Relaxed structures from a DFT study of these cases:
- W on Zn's site with added H near the interface of amorphous HfO2 on amorphous InGaZn4O7
- W on Zn's site near the interface of amorphous HfO2 on amorphous InGaZn4O7

They can include metastable forms and reference structures, such as a clean host or a free molecule. Learned potentials proposed many of the starting structures, and made any amorphous part.

A periodic cell (Ga11Hf40In11O157WZn43, charge +3, net moment 1 μB), relaxed in HSE06:
263
Lattice="11 0 0 0 11 0 0 0 26.5684" pbc="T T T"
O 4.39 8.504 0.164
O 10.97 7.05 0.523
O 2.98 6.382 0.622
O 9.727 9.437 0.833
In 1.452 2.465 0.881
O 6.734 8.907 0.994
Zn 7.346 7.061 1.125
Zn 0.167 10.732 1.071
O 6.172 5.511 1.303
O 1.879 9.9 1.42
Zn 5.903 1.739 1.491
O 1.317 4.428 1.49
Zn 2.866 8.291 1.464
In 7.995 10.425 1.596
O 5.147 10.93 1.552
O 10.856 1.522 2.014
Zn 4.431 5.974 2.004
Zn 3.293 0.005 2.201
O 7.83 1.376 2.23
Zn 10.185 7.856 2.18
O 2.605 1.811 2.493
O 5.374 3.215 2.578
Zn 5.525 9.085 2.608
O 8.88 4.082 2.681
Zn 6.905 4.339 2.707
Ga 9.291 2.322 2.752
O 8.44 7.21 2.774
O 4.197 7.756 2.896
Zn 1.464 5.148 3.233
O 3.446 5.382 3.629
O 0.11 6.492 3.646
O 7.036 9.939 3.601
In 3.711 3.186 3.732
Zn 0.967 1.82 3.753
O 10.255 9.15 3.893
In 9.032 5.675 4.121
O 3.959 10.541 4.051
Zn 5.754 0.211 4.415
O 1.709 3.505 4.437
Zn 8.223 8.664 4.445
O 9.945 1.859 4.487
O 7.077 4.872 4.617
Ga 3.581 7.001 4.645
O 2.17 8.333 4.612
Zn 10.138 10.921 4.697
Ga 0.385 7.933 4.774
O 4.996 2.061 5.027
O 1.233 0.274 5.144
Ga 2.704 10.007 5.218
Zn 6.326 3.369 5.474
O 8.276 7.173 5.661
O 5.04 7.391 5.695
Zn 1.049 4.655 5.919
O 10.045 4.95 5.856
Zn 9.555 3.054 6.081
Zn 6.507 6.146 6.076
O 8.877 10.408 6.071
O 2.38 6.075 6.261
O 5.987 10.862 6.41
O 0.067 7.931 6.581
Ga 1.125 1.308 6.711
O 7.747 2.426 6.712
Zn 5.352 8.988 6.722
Zn 4.611 1.318 6.755
Ga 7.684 0.517 6.909
O 0.433 2.973 6.931
O 5.334 4.523 6.892
O 3.263 9.474 6.933
In 9.447 6.545 7.307
Zn 10.143 9.564 7.323
O 2.81 1.102 7.418
Zn 3.676 5.285 7.528
Zn 1.971 7.678 7.545
O 0.068 0.257 7.803
O 7.611 5.537 7.981
O 6.324 8.341 8.342
In 6.587 3.648 8.364
O 5.173 2.063 8.475
Ga 2.644 10.463 8.52
O 7.765 0.276 8.718
Zn 0.601 3.902 8.716
O 9.344 8.408 8.724
O 10.649 5.61 8.764
O 2.562 4.185 8.945
O 3.438 6.91 8.857
O 1.457 9.076 8.908
Zn 3.276 2.387 9.226
Zn 4.588 8.37 9.379
Zn 5.778 0.574 9.484
Ga 0.245 0.878 9.541
In 6.698 6.44 9.602
O 4.219 10.276 9.614
O 10.683 2.569 9.791
In 7.641 9.361 9.756
O 2.056 0.784 9.861
O 5.257 4.987 10.103
In 10.833 8.893 10.208
O 7.255 3.128 10.318
Zn 8.279 1.383 10.43
In 3.24 5.598 10.493
Ga 10.194 5.939 10.485
O 10.19 10.854 10.625
O 5.979 8.005 10.813
O 8.34 6.043 10.909
O 6.875 0.045 10.996
O 4.012 2.161 11.084
O 0.427 7.166 11.166
Zn 5.513 3.41 11.328
O 8.811 8.8 11.441
In 3.469 0.066 11.529
Zn 8.443 4.09 11.625
Zn 10.837 2.705 11.719
O 10.416 4.606 11.714
O 2.257 4.689 12.126
O 1.846 9.925 12.074
O 9.021 2.079 12.15
O 3.566 7.062 12.187
Zn 1.859 8.056 12.323
Zn 9.416 10.386 12.392
Zn 2.705 2.737 12.469
Zn 8.186 7.322 12.489
Ga 5.107 8.042 12.451
Zn 6.416 0.148 12.829
O 4.938 9.859 12.783
O 0.979 1.9 13.016
Zn 0.576 5.552 13.005
O 4.987 4.08 13.176
O 6.404 7.119 13.421
O 3.677 1.028 13.484
O 8.075 4.179 13.603
O 6.451 1.898 13.719
Zn 3.373 5.143 13.693
O 10.601 9.471 13.743
Zn 1.175 10.831 13.687
O 8.266 0.094 13.784
O 9.575 6.612 13.785
Ga 8.305 2.159 13.861
Zn 6.384 5.13 13.877
O 1.151 7.291 14.022
O 2.823 3.245 14.568
O 0.095 4.512 14.609
Zn 4.089 10.389 14.633
Hf 4.728 2.37 14.663
W 10.319 7.982 14.851
O 4.508 8.308 14.913
O 8.266 8.412 14.867
Hf 0.845 2.67 14.957
O 2.264 9.808 15.097
Hf 9.195 4.886 15.179
O 9.57 2.544 15.27
O 0.649 0.738 15.51
O 3.141 5.827 15.512
Hf 6.338 7.742 15.512
Hf 2.604 7.781 15.514
O 7.08 5.859 15.592
Hf 8.366 10.299 15.594
O 4.8 0.774 16.004
O 5.056 3.824 16.113
O 0.7 7.993 16.319
O 7.551 1.007 16.367
O 9.725 6.494 16.41
O 10 9.479 16.398
O 6.661 9.577 16.447
O 8.121 3.99 16.657
O 1.603 3.271 16.808
Hf 1.186 10.331 16.855
Hf 3.265 4.469 17.035
O 5.428 6.869 17.207
Hf 6.509 4.965 17.441
O 2.839 8.703 17.36
Hf 8.748 2.223 17.491
Hf 5.942 0.234 17.56
O 2.051 0.681 17.947
Hf 10.289 7.765 17.854
O 10.303 0.91 18.032
O 2.854 6.062 18.262
O 10.215 3.487 18.392
Hf 0.953 2.232 18.493
O 4.853 4.321 18.498
Hf 4.13 7.72 18.518
O 7.798 6.04 18.71
O 8.718 8.694 18.723
O 0.254 9.478 18.692
O 4.969 9.792 18.688
O 7.733 0.578 18.821
O 7.587 3.256 18.886
O 5.179 1.484 19.095
O 2.35 3.697 19.176
O 0.426 6.973 19.341
Hf 9.051 4.696 19.592
Hf 9.488 10.597 19.556
O 5.679 7.4 19.888
Hf 4.242 3.179 20.069
Hf 1.824 5.524 20.107
Hf 7.704 7.74 20.259
Hf 4.438 10.861 20.345
O 2.936 7.511 20.401
Hf 1.151 8.756 20.403
O 2.494 10.241 20.416
O 0.841 1.883 20.485
Hf 7.276 1.935 20.607
O 10.913 4.628 20.702
O 9.196 1.25 20.763
O 8.95 6.386 20.971
O 3.492 1.52 21.135
O 5.886 3.392 21.136
O 8.607 9.445 21.082
O 0.001 10.337 21.084
O 6.246 0.282 21.239
O 8.557 3.679 21.197
O 3.535 4.886 21.16
Hf 10.382 2.699 21.644
Hf 4.796 7.373 21.728
O 4.643 9.436 21.846
Hf 1.746 0.588 21.87
O 0.035 7.949 22.04
O 6.764 8.098 22.171
O 1.425 5.906 22.25
O 5.877 5.877 22.59
Hf 10.167 5.881 22.578
O 7.41 2.149 22.777
Hf 9.868 9.734 22.8
O 10.967 1.142 22.911
O 1.728 3.179 22.894
O 1.818 9.639 22.948
Hf 6.355 10.086 22.885
Hf 6.607 4.009 23.025
Hf 2.957 4.62 23.132
O 10.37 3.921 23.271
O 3.572 7.146 23.315
O 8.298 5.403 23.531
Hf 1.564 7.643 23.488
O 8.23 10.696 23.521
O 4.636 3.479 23.666
O 8.955 8.072 23.683
O 2.419 0.938 23.809
Hf 7.14 7.048 24.078
O 5.666 0.464 24.25
Hf 0.6 2.389 24.532
O 10.987 6.63 24.472
O 5.943 8.767 24.534
O 10.863 9.552 24.639
Hf 7.767 1.383 24.691
O 2.448 5.62 24.832
Hf 4.083 1.864 24.911
O 9.583 1.961 25.007
O 7.271 3.478 25
Zn 9.195 4.022 24.977
Hf 1.904 10.367 25.025
O 5.637 6.01 25.196
O 2.217 8.348 25.266
Hf 3.955 7.071 25.468
O 2.428 2.863 25.618
Hf 9.891 8.048 25.652
O 0.015 3.98 25.809
O 3.671 10.995 25.816
O 8.176 7.072 25.899
O 0.843 0.813 26.032
Hf 5.523 10.085 26.182
O 7.296 0.217 26.286
Zn 5.967 4.343 26.281
O 5.209 2.52 26.372
Hf 1.129 5.566 26.425

A periodic cell (Ga11Hf40In11O157WZn43, charge +3, net moment 1 μB), relaxed in HSE06:
263
Lattice="11 0 0 0 11 0 0 0 26.5684" pbc="T T T"
O 4.389 8.52 0.18
O 10.98 7.062 0.52
O 2.983 6.398 0.628
O 9.734 9.446 0.824
In 1.464 2.464 0.884
O 6.741 8.913 0.985
Zn 7.348 7.064 1.119
Zn 0.185 10.731 1.061
O 6.176 5.513 1.307
Zn 5.906 1.743 1.488
O 1.33 4.429 1.49
Zn 2.863 8.295 1.473
O 1.867 9.894 1.502
In 8.001 10.431 1.585
O 5.147 10.934 1.559
O 10.864 1.525 2.008
Zn 4.432 5.975 2
Zn 3.298 0.003 2.22
O 7.834 1.378 2.229
Zn 10.194 7.863 2.172
O 2.611 1.812 2.499
O 5.383 3.209 2.592
Zn 5.53 9.088 2.593
Ga 9.299 2.321 2.743
O 8.887 4.08 2.671
Zn 6.912 4.337 2.701
O 8.448 7.21 2.768
O 4.21 7.755 2.902
Zn 1.469 5.144 3.236
O 3.45 5.379 3.63
O 0.112 6.485 3.648
O 7.043 9.937 3.596
In 3.715 3.183 3.737
Zn 0.971 1.813 3.751
O 10.256 9.142 3.896
In 9.04 5.667 4.11
O 3.967 10.53 4.067
Zn 5.761 0.202 4.415
O 1.711 3.499 4.44
Zn 8.222 8.642 4.414
O 9.947 1.851 4.479
O 7.086 4.86 4.616
Ga 3.593 7.001 4.635
O 2.174 8.32 4.621
Zn 10.133 10.914 4.692
Ga 0.387 7.925 4.774
O 4.993 2.046 5.033
O 1.238 0.267 5.144
Ga 2.703 9.997 5.221
Zn 6.327 3.356 5.461
O 8.28 7.167 5.65
O 5.038 7.373 5.707
O 10.042 4.934 5.849
Zn 1.043 4.64 5.92
Zn 9.549 3.038 6.072
Zn 6.512 6.131 6.069
O 8.884 10.415 6.081
O 2.366 6.059 6.272
O 5.985 10.847 6.413
O 0.065 7.922 6.583
Ga 1.13 1.291 6.711
O 7.742 2.415 6.713
Zn 5.349 8.977 6.719
Zn 4.607 1.301 6.759
Ga 7.677 0.508 6.914
O 0.424 2.948 6.928
O 5.326 4.499 6.884
O 3.253 9.466 6.943
In 9.448 6.527 7.29
Zn 10.128 9.543 7.32
O 2.809 1.095 7.442
Zn 3.671 5.266 7.513
Zn 1.966 7.657 7.549
O 0.111 0.203 7.807
O 7.605 5.523 7.955
O 6.32 8.333 8.343
In 6.577 3.63 8.355
O 5.175 2.035 8.484
Ga 2.631 10.442 8.528
O 7.765 0.261 8.722
Zn 0.593 3.881 8.713
O 10.658 5.604 8.744
O 9.343 8.391 8.736
O 3.453 6.893 8.849
O 2.555 4.162 8.941
O 1.478 9.032 8.951
Zn 3.277 2.367 9.227
Zn 4.584 8.363 9.382
Zn 5.761 0.551 9.509
Ga 0.241 0.85 9.534
In 6.68 6.431 9.566
O 4.2 10.258 9.638
O 10.656 2.534 9.759
In 7.645 9.345 9.761
O 2.047 0.756 9.886
O 5.258 4.97 10.089
In 10.831 8.873 10.221
O 7.242 3.117 10.309
Zn 8.26 1.382 10.402
In 3.248 5.58 10.474
Ga 10.167 5.926 10.454
O 10.195 10.832 10.628
O 5.994 7.993 10.813
O 8.32 6.035 10.871
O 6.883 0.018 11.002
O 4.005 2.145 11.092
O 0.401 7.135 11.194
Zn 5.507 3.401 11.335
In 3.418 0.047 11.547
O 8.823 8.797 11.462
Zn 8.421 4.076 11.611
O 10.387 4.555 11.641
Zn 10.805 2.657 11.691
O 9 2.039 12.137
O 2.253 4.705 12.105
O 1.762 9.903 12.123
O 3.571 7.068 12.164
Zn 1.879 8.026 12.299
Zn 2.691 2.753 12.447
Zn 8.147 7.298 12.448
Ga 5.107 8.05 12.442
Zn 9.355 10.436 12.365
Zn 6.399 0.13 12.834
O 4.905 9.86 12.767
Zn 0.551 5.499 12.916
O 0.968 1.919 12.998
O 4.968 4.103 13.162
O 6.398 7.148 13.432
O 3.61 1.005 13.503
O 8.025 4.141 13.574
O 6.408 1.889 13.686
Zn 3.349 5.16 13.703
O 9.524 6.482 13.675
Zn 1.235 10.911 13.714
O 8.257 0.101 13.793
Ga 8.274 2.124 13.854
Zn 6.358 5.142 13.887
O 10.43 9.454 13.923
O 1.154 7.267 14.031
O 2.807 3.266 14.513
O 0.088 4.534 14.564
Hf 4.702 2.379 14.652
W 10.364 7.84 14.71
Zn 4.097 10.398 14.665
Hf 0.839 2.715 14.946
O 4.504 8.346 14.943
O 8.306 8.373 14.965
Hf 9.158 4.844 15.13
O 2.255 9.847 15.111
O 9.564 2.586 15.23
O 0.605 0.777 15.471
O 3.11 5.868 15.515
Hf 6.353 7.762 15.527
O 7.085 5.866 15.584
Hf 2.611 7.843 15.577
Hf 8.428 10.271 15.622
O 4.811 0.797 15.997
O 5.029 3.842 16.086
O 9.804 6.541 16.257
O 0.643 8.174 16.275
O 7.581 1.017 16.351
O 6.675 9.59 16.46
O 8.094 3.983 16.629
O 1.618 3.311 16.781
O 9.942 9.847 16.776
Hf 1.099 10.393 16.85
Hf 3.271 4.508 17.042
O 5.439 6.883 17.209
Hf 6.521 4.981 17.443
O 2.837 8.709 17.391
Hf 5.971 0.249 17.545
Hf 8.753 2.241 17.492
Hf 10.289 7.851 17.801
O 2.02 0.738 17.928
O 10.328 1.041 18.14
O 10.228 3.587 18.331
O 2.872 6.097 18.264
Hf 0.963 2.299 18.5
O 4.87 4.336 18.488
Hf 4.154 7.744 18.536
O 7.824 6.05 18.678
O 0.295 9.49 18.736
O 4.987 9.808 18.686
O 7.746 0.598 18.809
O 8.717 8.67 18.754
O 7.61 3.273 18.883
O 5.199 1.503 19.091
O 2.371 3.748 19.163
O 0.415 6.994 19.293
Hf 9.501 10.604 19.508
Hf 9.074 4.722 19.584
O 5.694 7.4 19.9
Hf 4.257 3.204 20.067
Hf 1.825 5.56 20.099
Hf 7.716 7.75 20.28
Hf 4.452 10.886 20.335
O 2.947 7.528 20.405
Hf 1.165 8.774 20.419
O 2.509 10.266 20.407
O 0.857 1.935 20.499
Hf 7.291 1.948 20.602
O 10.922 4.644 20.708
O 9.197 1.242 20.771
O 8.949 6.387 20.982
O 3.5 1.548 21.119
O 5.899 3.412 21.134
O 8.612 9.466 21.079
O 0.01 10.361 21.082
O 6.252 0.303 21.244
O 8.57 3.686 21.185
O 3.543 4.91 21.154
Hf 10.372 2.697 21.647
Hf 4.801 7.393 21.737
Hf 1.754 0.61 21.848
O 4.652 9.454 21.838
O 0.024 7.96 22.04
O 1.431 5.93 22.246
O 6.769 8.117 22.184
O 5.879 5.894 22.602
Hf 10.179 5.88 22.571
O 7.423 2.168 22.779
Hf 9.864 9.756 22.783
O 10.982 1.157 22.917
O 1.752 3.215 22.93
O 1.831 9.643 22.92
Hf 6.358 10.104 22.886
Hf 6.618 4.024 23.025
Hf 2.98 4.655 23.131
O 10.376 3.924 23.272
O 3.57 7.154 23.314
O 8.304 5.417 23.532
Hf 1.556 7.659 23.488
O 8.231 10.716 23.524
O 4.649 3.499 23.672
O 8.945 8.104 23.696
O 2.446 0.95 23.782
Hf 7.144 7.063 24.084
O 5.667 0.48 24.252
Hf 0.608 2.412 24.533
O 10.986 6.639 24.469
O 5.928 8.778 24.538
O 10.883 9.551 24.619
Hf 7.773 1.399 24.693
O 2.454 5.637 24.84
Hf 4.087 1.878 24.906
O 9.588 1.975 25.012
O 7.276 3.494 25.002
Zn 9.199 4.039 24.98
Hf 1.91 10.386 24.985
O 5.638 6.03 25.208
O 2.231 8.374 25.259
Hf 3.958 7.095 25.47
O 2.433 2.864 25.63
Hf 9.895 8.061 25.643
O 3.666 0.007 25.815
O 0.017 3.995 25.811
O 8.186 7.073 25.901
O 0.854 0.811 26.022
Hf 5.518 10.099 26.18
O 7.29 0.231 26.287
Zn 5.967 4.354 26.276
O 5.212 2.53 26.375
Hf 1.136 5.574 26.429

A periodic cell (Ga11Hf40In11O157WZn43, charge +2), relaxed in HSE06:
263
Lattice="11 0 0 0 11 0 0 0 26.5684" pbc="T T T"
O 4.397 8.529 0.165
O 10.969 7.057 0.513
O 2.978 6.409 0.619
O 9.735 9.444 0.818
In 1.451 2.464 0.858
O 6.755 8.916 0.96
Zn 0.185 10.733 1.04
Zn 7.351 7.059 1.101
O 6.172 5.51 1.29
Zn 2.864 8.307 1.45
Zn 5.902 1.751 1.459
O 1.309 4.433 1.469
O 1.872 9.907 1.495
O 5.148 10.938 1.53
In 8.003 10.445 1.557
O 10.857 1.532 1.999
Zn 4.43 5.988 1.984
Zn 3.303 0.02 2.208
O 7.833 1.389 2.206
Zn 10.186 7.865 2.165
O 2.602 1.826 2.487
O 5.37 3.21 2.57
Zn 5.537 9.102 2.561
Ga 9.293 2.33 2.74
O 8.873 4.089 2.689
Zn 6.895 4.343 2.704
O 8.439 7.215 2.768
O 4.214 7.773 2.89
Zn 1.462 5.156 3.212
O 3.445 5.4 3.62
O 7.038 9.951 3.585
Zn 0.966 1.826 3.742
In 3.711 3.196 3.728
O 0.106 6.497 3.651
O 10.244 9.154 3.903
In 9.024 5.682 4.125
O 3.957 10.564 4.064
Zn 5.757 0.209 4.425
O 1.704 3.519 4.429
Zn 8.212 8.655 4.415
O 9.942 1.867 4.479
O 7.062 4.884 4.617
Ga 3.593 7.028 4.623
O 2.168 8.343 4.62
Zn 10.122 10.928 4.702
Ga 0.381 7.94 4.779
O 4.99 2.079 5.04
O 1.228 0.287 5.151
Ga 2.699 10.021 5.223
Zn 6.329 3.38 5.497
O 8.265 7.184 5.666
O 5.029 7.404 5.708
Zn 1.039 4.666 5.912
O 10.03 4.962 5.867
Zn 9.545 3.059 6.083
Zn 6.499 6.159 6.085
O 8.872 10.438 6.092
O 2.36 6.084 6.275
O 5.979 10.876 6.419
O 0.053 7.943 6.588
Ga 1.12 1.32 6.718
O 7.74 2.443 6.726
Zn 5.344 8.999 6.75
Zn 4.604 1.335 6.768
Ga 7.673 0.536 6.935
O 0.426 2.986 6.931
O 5.334 4.541 6.905
O 3.253 9.49 6.943
In 9.435 6.559 7.324
Zn 10.13 9.579 7.335
O 2.801 1.115 7.438
Zn 3.67 5.306 7.524
Zn 1.964 7.693 7.553
O 0.06 0.276 7.812
O 7.603 5.564 8.018
In 6.55 3.681 8.414
O 6.313 8.369 8.373
O 5.159 2.07 8.499
Ga 2.63 10.474 8.534
O 7.737 0.299 8.743
Zn 0.592 3.928 8.716
O 9.329 8.431 8.744
O 10.614 5.618 8.799
O 2.558 4.192 8.94
O 3.432 6.93 8.863
O 1.439 9.092 8.915
Zn 3.266 2.396 9.257
Zn 4.594 8.377 9.414
Zn 5.746 0.572 9.513
Ga 0.219 0.904 9.549
In 6.725 6.448 9.665
O 4.183 10.279 9.652
O 10.688 2.602 9.804
In 7.641 9.382 9.793
O 2.032 0.792 9.882
O 5.258 4.99 10.089
In 10.82 8.922 10.23
O 7.248 3.173 10.36
Zn 8.226 1.422 10.476
In 3.238 5.599 10.482
Ga 10.194 5.951 10.533
O 10.141 10.88 10.611
O 6.004 8.017 10.849
O 6.851 0.051 11.02
O 8.344 6.062 11.005
O 3.993 2.177 11.121
O 0.428 7.195 11.156
Zn 5.515 3.429 11.38
O 8.822 8.794 11.49
In 3.391 0.067 11.569
Zn 10.809 2.727 11.731
Zn 8.437 4.127 11.741
O 10.429 4.636 11.778
O 2.252 4.717 12.118
O 1.73 9.942 12.111
O 8.996 2.131 12.18
O 3.591 7.07 12.159
Zn 1.899 8.063 12.265
Zn 9.363 10.442 12.38
Zn 2.666 2.763 12.475
Ga 5.126 8.041 12.485
Zn 8.19 7.354 12.612
O 4.882 9.852 12.773
Zn 6.347 0.164 12.857
O 0.946 1.92 13.025
Zn 0.588 5.531 13.095
O 5.026 4.145 13.186
O 3.627 0.994 13.518
O 6.379 7.095 13.493
Zn 3.42 5.194 13.644
O 8.167 0.154 13.732
O 6.407 1.962 13.672
O 8.129 4.184 13.733
Zn 1.081 10.838 13.761
Ga 8.275 2.191 13.915
O 9.627 6.56 13.949
Zn 6.436 5.096 14.029
O 1.216 7.35 13.955
O 10.325 9.772 14.016
O 2.821 3.273 14.513
Hf 4.707 2.376 14.65
O 0.105 4.577 14.748
Zn 4.014 10.377 14.669
W 10.415 7.974 14.821
O 8.269 8.387 14.815
Hf 0.85 2.7 14.968
O 4.512 8.382 14.986
O 2.141 9.758 15.144
O 9.635 2.541 15.306
Hf 9.208 4.863 15.437
O 3.172 5.84 15.457
Hf 8.559 10.246 15.468
O 0.747 0.805 15.584
Hf 2.603 7.772 15.551
Hf 6.358 7.764 15.574
O 7.236 5.918 15.723
O 4.84 0.772 15.978
O 5.038 3.858 16.052
O 7.647 0.906 16.273
O 0.667 7.487 16.253
O 10.164 9.381 16.41
O 7.896 3.737 16.506
O 6.79 9.545 16.457
O 1.646 3.273 16.804
Hf 3.264 4.497 16.997
Hf 1.18 10.388 16.975
O 5.368 6.847 17.189
O 9.677 5.727 17.4
O 2.711 8.705 17.397
Hf 6.023 0.185 17.488
Hf 8.763 2.121 17.459
Hf 6.487 4.865 17.472
Hf 10.283 7.619 17.742
O 2.145 0.699 18.007
O 10.395 0.769 17.97
O 2.869 6.065 18.231
O 10.206 3.295 18.398
Hf 0.984 2.228 18.485
O 4.807 4.251 18.454
Hf 4.115 7.739 18.507
O 4.957 9.797 18.601
O 7.776 0.564 18.746
O 8.702 8.593 18.675
O 0.242 9.405 18.698
O 7.592 3.243 18.797
O 7.489 5.929 18.892
O 5.245 1.469 19.079
O 2.343 3.692 19.18
Hf 9.101 4.76 19.393
O 0.514 6.974 19.352
Hf 9.506 10.504 19.509
O 5.633 7.494 19.877
Hf 4.233 3.154 20.054
Hf 1.84 5.525 20.077
Hf 7.685 7.693 20.214
Hf 4.461 10.86 20.286
O 2.967 7.501 20.394
Hf 1.156 8.71 20.382
O 2.517 10.206 20.378
O 0.859 1.875 20.473
Hf 7.294 1.948 20.525
O 10.937 4.621 20.644
O 9.193 1.188 20.702
O 9.03 6.386 20.852
O 8.592 3.675 21.047
O 3.499 1.493 21.095
O 5.894 3.386 21.096
O 3.566 4.883 21.13
O 8.626 9.404 21.05
O 0.014 10.317 21.055
O 6.277 0.273 21.192
Hf 10.335 2.672 21.551
Hf 4.784 7.41 21.715
Hf 1.75 0.55 21.817
O 4.648 9.466 21.837
O 0.009 7.941 22.045
O 1.436 5.921 22.222
O 6.769 8.095 22.15
Hf 10.214 5.83 22.442
O 5.848 5.887 22.581
O 7.469 2.181 22.719
Hf 9.864 9.745 22.769
Hf 6.375 10.096 22.844
O 10.989 1.152 22.868
O 1.823 9.629 22.919
O 1.815 3.248 22.953
Hf 6.64 4.026 22.952
Hf 3.038 4.683 23.115
O 10.384 3.886 23.193
O 3.555 7.155 23.301
O 8.32 5.438 23.423
Hf 1.532 7.64 23.487
O 8.242 10.741 23.472
O 4.683 3.491 23.646
O 8.898 8.16 23.724
O 2.433 0.947 23.755
Hf 7.144 7.052 24.054
O 5.681 0.481 24.207
Hf 0.626 2.409 24.472
O 10.966 6.625 24.451
O 5.931 8.774 24.511
Hf 7.78 1.412 24.644
O 10.884 9.538 24.606
O 2.459 5.644 24.831
Hf 4.091 1.879 24.868
O 7.298 3.522 24.941
Zn 9.223 4.046 24.903
O 9.595 1.978 24.969
Hf 1.909 10.381 24.966
O 5.63 6.037 25.192
O 2.223 8.371 25.254
Hf 3.954 7.104 25.455
O 2.448 2.843 25.624
Hf 9.882 8.046 25.621
O 3.68 0 25.774
O 0.032 3.995 25.757
O 8.186 7.024 25.882
O 0.852 0.806 26.002
Hf 5.531 10.102 26.14
O 7.302 0.234 26.248
Zn 5.984 4.358 26.233
O 5.243 2.526 26.329
Hf 1.125 5.578 26.403
